transition-state theory on RPBE with PBEsol's prefactor gives a single Pt adatom at an A step (with a square microfacet) of Rh(111) (remark: the same calculation in r2SCAN+rVV10 missed its lab check on barriers; only a scale, as the barrier is under 3 kT) an intralayer hop rate per path on the terrace, 400 °C of 7.9e+10 s⁻¹. LAK on r2SCAN geometries gives an O atom (bonded to 3 Ga and 1 Zn; to 2 Ga and 2 Zn without the defect; 2.16 Å from the defect) at an O vacancy (charge +2; the missing O was bonded to 2 Ga and 1 Zn; nearest metals Ga at 2.1 Å, Zn at 2.1 Å, Ga at 2.5 Å, Zn at 2.8 Å and Ga at 3.1 Å) in amorphous gallium zinc oxide with an atomic Ga:Zn ratio of 2:1 (remark: such values missed their lab check; a learned potential made the glass; includes a lasting rearrangement of the glass) a ¹⁷O QCC (C_Q) of 2.43 MHz. HSE06 predicts that Zr on Si's site near the interface of Hf0.5Zr0.5O2/SiO2 on Si(001) (0.6 Å into the amorphous Hf0.5Zr0.5O2 from interface 3, the second interface of SiO2 with Hf0.5Zr0.5O2, at a site bonded to 4 O, Fermi level at the VBM of Si, against hcp Zr and Si) (remark: one site in one model; a hybrid's energy for a metal is a doubtful reference; not checked against measurements) has a defect formation energy in charge state 0 of -0.52 eV. r2SCAN+rVV10 gives the band of the bend of OH bonded to two Hf (the 3rd highest in wavenumber of 4 such; 4 modes per cell) at the reacting site after the step O-H* + HfCl4 → O-HfCl3* + HCl on hydroxylated m-HfO2(001) with 7.6 bridging OH/nm² (1.1 nm² surface cell) (remark: such values missed their lab check in r2SCAN+rVV10; the product may have lower forms) a harmonic wavenumber of the lowest mode in the band of 747 cm⁻¹, a highest harmonic normal-mode frequency within the band of 779 cm⁻¹, a harmonic wavenumber for polarization perpendicular to the surface of 747 cm⁻¹ and a harmonic frequency for in-plane polarization of 753 cm⁻¹. r2SCAN with half a core hole gives an O atom (neighbours Ga at 1.86 Å (which has 5 O), Ga at 1.86 Å (3 O), Ga at 2.16 Å (5 O); 3.13 Å from the defect) at an O vacancy (charge 0; the missing O was bonded to 1 In and 2 Ga; nearest metals Ga at 1.4 Å, Ga at 1.5 Å, In at 2.3 Å, In at 3.3 Å and In at 3.7 Å) in amorphous InGaZnO4 (cooled at 270 K/ps) (1 eV broadening, energy scale calibrated to ZnO's measured peak) (remark: such values missed their lab check; a learned potential made the glass; includes a lasting rearrangement of the glass) an O K-edge onset energy (σ = 0.25 Mb) of 531.86 eV, an absorption-weighted mean photon energy ⟨E⟩ at the O K edge from 528 to 548 eV of 538.89 eV, a location of the 1st of 2 maxima in the O K-edge absorption cross-section of 535.0 eV and an O K-edge absorption peak energy (2nd of 2 peaks) of 539.6 eV. HSE06-D3(BJ) on r2SCAN+rVV10 geometries gives one N atom on free-standing graphene with a divacancy whose 4 rim atoms each carry one H (remark: r2SCAN+rVV10 missed the one such barrier measured; an electronic state is unsure; a trap on the path costs more to leave; assumes that the spin changes freely; partly strain, at r2SCAN+rVV10's lattice constant) a barrier to cross the sheet from the site where it first adsorbs of 1.78 eV. PBE0-D3(BJ)//ωB97X-D3(BJ) predicts that the gas-phase oxidative addition Pt(CH3)2(CO) + GeH4 → PtH(GeH3)(CH3)2(CO) (remark: the same calculation in ωB97M-V missed its lab check on transition metals' reaction enthalpies; a species has a lower, rearranged form; the bond is only partly broken in the product) has a heat of reaction ΔH at 298 K of -77.9 kJ mol⁻¹. rev-vdW-DF2 gives the band of the O-H stretch of weakly hydrogen-bonded OH bonded to Si (the lower in wavenumber of 2 such; one mode per cell) at the reacting site after the step O-Ru(C5H5)* + HCOOH → O-Ru(O2CH)* + CpH (earlier: RuCp2 binds at O-H and loses Cp as CpH) on hydroxylated (101) face of α-cristobalite SiO2 with 4.9 OH nm⁻² present as single silanols (1.6 nm² surface cell) (remark: the product may have lower forms) an average length of the bonds undergoing the stretching vibration of 0.981 angstrom. r2SCAN+rVV10//rev-vdW-DF2 gives the reaction SiH2I2* → SiHI2* + H* on Ru/Si-terminated CsCl-type RuSi(110) precovered with 7.2 Cl per nm² (0.97 nm² cell) (remark: the same calculation in rev-vdW-DF2 missed its lab check on clean surfaces' barriers; the surface itself rearranges; the layer rearranges into a higher form than its reference, and a lower one may exist; it binds differently on the clean surface; the clean surface's value is doubtful) a coverage-induced shift of the transition-state energy from its clean-surface value, both relative to the gas phase of 2.00 eV. PBEsol on HSE06 geometries predicts that Si substituting for Zr adjacent to Ti substituting for Zr (SiZr–TiZr) in monoclinic ZrO2 [P21/c, no. 14] (charge +1, spin 1/2, about C1 symmetry, nucleus: O with 3 Zr at 2.12 to 2.24 Å and 1 O at 2.14 Å, with the most spin) (remark: a lower, rearranged state exists) has an isotropic hyperfine interaction with the oxygen-17 nucleus of -55.0 MHz, an anisotropic ¹⁷O hyperfine coupling constant b (A∥ = a + 2b) of -75.7 MHz, a ¹⁷O quadrupolar coupling constant CQ of -6.68 MHz and a Voronoi spin population of the atom of 0.486 electrons. HSE06 ΔSCF gives a Si atom (bonded to 4 O at 1.61 to 1.62 Å; bonded to the added O; 3.4 Å into the amorphous SiO2 from the interface) at interstitial O (charge -1; spin moment 1 μB; 4.1 Å into the amorphous SiO2 from the interface) in a stack of SiO2/Si(001) under 1.5% biaxial compressive strain (remark: atoms' shifts narrowly missed their lab check; one small model of the interface; the mean of any spin-split line; includes a wider rearrangement of the stack; atoms move off their sites; a lower structure may be missing; the frozen core made Si's shifts 12% too large in test molecules; includes this model's interface dipole; not converged with the cell's size) a Si 2p core-level shift relative to the mean binding energy inside defect-free Si of 3.40 eV. r2SCAN on HSE06 geometries gives Bi substituting for La (BiLa) in hexagonal La2O3 (charge +1, spin 1/2, about C3v symmetry, nucleus: O with 5 La at 2.53 to 2.77 Å, 3.15 Å from the atom with the most spin, mean of 3 alike) (remark: this charge is never the stable one; in a test radical the isotropic part was over 25% off the all-electron value) an isotropic hyperfine interaction with the oxygen-17 nucleus of -13.1 MHz and an anisotropic ¹⁷O hyperfine coupling constant b (A∥ = a + 2b) of -12.0 MHz. r2SCAN+rVV10 gives PH3 on GaN(0001) where there are three Cl to every four outermost Ga atoms (adsorbed as the whole molecule, 0.95 per square nanometre) (remark: the slab has an unscreened polarization field; at best metastable, as a reacted form is lower in r2SCAN+rVV10; a bond of the surface opens) an E_def,surf of 1.31 eV, a distortion energy of the adsorbate, E_dist,ads of 0.24 eV, an interaction energy of adsorbate and substrate frozen in their adsorbed geometries of -2.06 eV, a nonlocal dispersion contribution to the adsorption energy of -0.22 eV, a ΔZPE of adsorption of 0.17 eV and a highest-frequency harmonic mode of the adsorbate of 2540 cm⁻¹. r2SCAN+rVV10 gives a (001)-oriented ferroelectric PbTiO3 film (P4mm) sandwiched between short-circuited VN(001) electrodes (16 cation planes thick, ending in TiO2 below and PbO above, rock-salt VN strained to fit the film, abrupt single-domain model, polarized toward the top interface, planes counted from the interface that the polarization points away from) (remark: not checked against measurements; the electrode is strained by up to 5.3%) a DOS(EF) of cation plane 1 of 0.18 per eV per cation, a DOS(EF) of cation plane 2 of 0.0063 per eV per cation, a DOS(EF) of cation plane 3 of 0.075 per eV per cation, a DOS(EF) of cation plane 4 of 0.00084 per eV per cation, a DOS(EF) of cation plane 5 of 0.059 per eV per cation and a DOS(EF) of cation plane 6 of 0.00067 per eV per cation. BEEF-vdW on rev-vdW-DF2 geometries predicts that an ordered monolayer of the phosphonic acid C12H11O3P (R-PO(OH)2 → RPO3H* + ½ H2, R = biphenyl-4-yl) on clean Ir(111) (remark: not checked against measurements; a thicker slab probably binds a little more strongly; a small difference, which magnifies errors) has a ΔE_rxn per additional molecule for a coverage change from 3.93 to 4.49 nm⁻² (exothermic if negative) of 1.7 eV and a ΔE_rxn per additional molecule for a coverage change from 4.49 to 5.24 nm⁻² (exothermic if negative) of 1.5 eV. r2SCAN gives Na on Al's site in ScAl [Pm-3m] (rich limits set by the pure elements or spontaneous vacancies, ignoring other compounds) (remark: not checked against measurements) a defect formation energy of dissolved Na, Sc-rich chemical potentials, bulk Na reference of 0.84 eV and a defect formation energy of dissolved Na, Al-rich chemical potentials, bulk Na reference of 1.82 eV. HSE06 on r2SCAN geometries predicts that an In atom (bonded to 6 O; 3.15 Å from the defect) (the lower in coupling of 2 such) at interstitial H (charge -1; as a hydroxyl; nearest metals Zn at 2.5 Å, In at 2.7 Å, Zn at 2.7 Å, Zn at 2.8 Å and In at 3.1 Å) in a-In–Ga–Zn–O with cation ratio In:Ga:Zn = 2:1:3 (remark: such values missed their lab check, which had only other elements; a learned potential made the glass; metals trap two of the electrons, and in HSE06 such forms are almost never as stable as charge +1; includes a lasting rearrangement of the glass) has a ¹¹⁵In quadrupolar coupling constant C_Q of 132 MHz. ωB97M-V//ωB97X-D3(BJ) gives gaseous Ni(PH3) (name: (phosphine)nickel) (remark: not checked against measurements; unsure, as CCSD(T) disagrees; the double hybrid and the other functionals disagree) an adiabatic EA with the anion optimized to a complex of weakly interacting fragments of 0.47 eV. PBE0-D3(BJ)//ωB97X-D3(BJ) gives the gas-phase protolysis Pt(CH3)3Cp + HI → Pt(CH3)3I + CpH (remark: the same calculation in ωB97M-V missed its lab check on transition metals' reaction enthalpies) a heat of reaction ΔH at 298 K of 5.1 kJ mol⁻¹. PBEsol on r2SCAN geometries predicts that Sn diffusion via vacancies in Mo-Al compound Mo3Al [Pm-3n, no. 223] (substitutional on the Mo site, paired with V_Mo) (remark: not checked against measurements; an upper bound; activation energies built on it missed their lab check) has an Em along [010] of 4.09 eV, an Em (3D), upper bound of 4.32 eV and a maximum saddle-point energy of the dopant-moving jumps, with the lowest dopant–vacancy pair as zero of 2.57 eV. binary-encounter-Bethe (BEB) theory on G0W0 levels//ωB97X-D3(BJ) gives gaseous RhCp(C2Me2) (name: (2-butyne)(cyclopentadienyl)rhodium) (remark: not checked against measurements) a total electron ionization (EI) cross-section maximum of 30.8 Å² and an electron energy at the peak of the ionisation cross section of 71 eV. RPBE gives interstitial H at the coincidence interface of NiAl(110) with N-terminated wurtzite AlN(000-1) (one solute atom per 0.93 nm², matched at 8:11 surface cells, rotated by 12.4°, AlN strained by 3.7% and -2.7%) (remark: the same calculation in r2SCAN missed its lab check; an idealized interface, with no sites tried inside the AlN; the conductor would break within itself first; includes a transfer of charge that parted faces wouldn't have) a Rice-Wang change in work of separation per solute atom, solute on the AlN fracture surface (negative if embrittling) of -2.38 eV. r2SCAN predicts that an O atom (bonded to 1 In, 1 Ga and 1 Zn; to 1 In, 1 Ga and 2 Zn without the defect; 2.67 Å from the defect) at an O vacancy holding one H (charge +1; as H on metal; the missing O was bonded to 1 In, 1 Ga and 1 Zn; nearest metals Ga at 1.9 Å, Zn at 2.2 Å, Zn at 2.7 Å, In at 3.0 Å and Ga at 3.7 Å) in a-In–Ga–Zn–O with cation ratio In:Ga:Zn = 2:1:2 (remark: not checked against measurements; a learned potential made the glass; without the cell's charged background, about 0.2 eV higher per unit of positive charge; with the core hole its sign may differ) has an initial-state O 1s core-level binding energy shift relative to the O average in the defect-free film of -0.07 eV and an initial-state O 1s core-level binding energy shift relative to the same atom in the defect-free structure of 0.14 eV. RPBE//rev-vdW-DF2 gives the reaction Ru(PhEt)(chd)* → Ru(cyclo[C(CH2CH2)CHCHCHCHCH])(chd)* + H* on Ru(10-15) precovered with 1.2 PhEt per nm² (1.69 nm² cell, PhEt: ethylbenzene, chd: 1,3-cyclohexadiene) (remark: an adsorbate's ring lies on the surface, and has nearly left its metal) an ETS − EIS, with the adsorbed reactant as initial state of 1.21 eV. ωB97M-V/SMD//B3LYP-D4 gives the second transition state of aqueous Si-Si bond rupture by H2O in SiF3-SiH2SiH3, modelling silicon (3 further explicit waters, in pure water, associative path; at this point: Si-Si breaks and 3 H transfers) a Wiberg bond order (WBO) of the silicon–silicon bond to the leaving group of 0.18, an intrinsic atomic orbital (IAO) charge on the Si center of 2.06 e and a leaving-silicon IAO charge of -0.35 e. r2SCAN gives Al on Ga's site next to Li on Ga's site in beta-Ga2O3 [C2/m] (charge -2, on the Ga site with 6 O at 1.94 to 2.07 Å) (remark: such values missed their lab check, which had only other elements) an initial-state shift in Ga 2p core-electron binding energy (ΔCEBE) from its perfect-crystal value, for a single atom 2.7 Å from the defect center of -0.88 eV, an initial-state shift in Ga 2p core-electron binding energy (ΔCEBE) from its perfect-crystal value, for a single atom 2.8 Å from the defect center of -0.90 eV, an initial-state shift in Ga 2p core-electron binding energy (ΔCEBE) from its perfect-crystal value, for a single atom 4.1 Å from the defect center of -0.57 eV, an initial-state Ga 2p BE shift vs. pristine bulk (one atom at 4.5 Å from the defect center, lower-valued of 2 distinct environments there) of -0.94 eV and an initial-state chemical shift of the gallium 2p binding energy, referenced to the perfect lattice, for the atom with the higher value of 2 distinct kinds lying 4.5 Å from the centre of the defect of -0.51 eV. HISS gives a substitutional As atom adjacent to a substitutional P atom (AsGe–PGe) in alpha-Ge (spin state with total moment 1 μB for defect charge +1 and 0 μB for defect charge 0, metastable form of the defect at charge 0) (remark: the pair isn't bound at some charges; such values missed their lab check) a vertical luminescence energy for conduction-band electron capture, initial defect charge +1 of 0.30 eV, a vertical photoionisation energy for electron release from charge state 0 of 0.68 eV, a vertical emission energy for radiative hole capture at charge state 0 of 0.38 eV and an E_opt (vertical), hole photoionization to the valence band from charge +1 of 0.77 eV. rev-vdW-DF2 predicts that the band of the antisymmetric C-H stretch of CH3 bonded to N (the lower in wavenumber of 2 such; 5 modes per cell) at the reacting site after the step O-H* + Hf(NMe2)4 → O-Hf(NMe2)3* + HNMe2 on AlN(10-10) fully covered with Al–OH and N–H groups (one adsorbate per top-layer Al or N) (0.9 nm² surface cell) (remark: the product may have lower forms) has an intensity-weighted band centre (harmonic) of 2864 cm⁻¹. r2SCAN-D4//ωB97X-D3(BJ) gives gaseous Rh(N(CH3)2)Cl2 (remark: a ground state's spin is unsure) a singlet energy relative to the triplet of -4.3 kJ mol⁻¹. r2SCAN predicts that an In atom (bonded to 6 O; 2.95 Å from the defect) at interstitial H (charge +1; as a hydroxyl; nearest metals Ga at 2.4 Å, In at 2.5 Å, In at 2.8 Å, In at 2.9 Å and In at 3.0 Å) in a-In–Ga–Zn–O with cation ratio In:Ga:Zn = 3:2:1 (remark: such values missed their lab check, which had only other elements; a learned potential made the glass) has a ¹¹⁵In quadrupolar coupling constant C_Q of -308 MHz and an asymmetry ηQ of the quadrupole coupling tensor of 0.38. HSE06 on r2SCAN geometries gives a Ga atom (bonded to 5 O; 3.99 Å from the defect) at an O vacancy holding one H (charge +1; as H on metal; the missing O was bonded to 3 In; nearest metals In at 2.1 Å, In at 2.2 Å, In at 2.9 Å, In at 3.7 Å and In at 3.7 Å) in a-In–Ga–Zn–O with cation ratio In:Ga:Zn = 4:1:1 (remark: such values missed their lab check; a learned potential made the glass) a nuclear quadrupole coupling constant C_Q of ⁷¹Ga of 18.6 MHz. r2SCAN gives an O atom (bonded to 4 In; 3.35 Å from the defect) at interstitial H (charge -1; as a hydroxyl; nearest metals In at 2.3 Å, In at 2.7 Å, In at 2.7 Å, In at 2.8 Å and In at 3.1 Å) in a-In2O3 (remark: such values missed their lab check; a learned potential made the glass; it may ionize in a larger cell; metals trap two of the electrons, and in HSE06 such forms are almost never as stable as charge +1; includes a lasting rearrangement of the glass; the sign means little, as η is near 1) a ¹⁷O QCC (C_Q) of 2.53 MHz and an asymmetry ηQ of the quadrupole coupling tensor of 0.99.